According to LAK on r²SCAN geometries, a Zn atom (bonded to 4 O; 3.93 Å from the defect) at an O vacancy (charge 0; the missing O was bonded to 1 Ga and 2 Zn; nearest metals Ga at 1.6 Å, Zn at 1.7 Å, Zn at 2.1 Å, Zn at 2.9 Å and Ga at 3.0 Å) in low-density amorphous InGaZnO4 (5.24 g/cm³) (remark: such values missed their lab check; a learned potential made the glass; includes a lasting rearrangement of the glass) has a zinc-67 quadrupolar coupling C_Q of 22.3 MHz.